DFT results

According to rev-vdW-DF2, H abstraction from adsorbed SiH2OC(CH3)(CHC(CH3)(O)), giving SiHOC(CH3)(CHC(CH3)(O))* + H*, on Rh(100) (remark: this method missed its lab check) has a transition-state energy relative to the adsorbed reactant of 0.33 eV.
At the r2SCAN+rVV10//rev-vdW-DF2 level, the bond scission of adsorbed SiHF that gives SiF* and H* on iridium (100) (remark: the same calculation in rev-vdW-DF2 missed its lab check; the saddle is mainly another motion than the bond's breaking) shows a transition-state energy relative to the adsorbed reactant of 0.01 eV.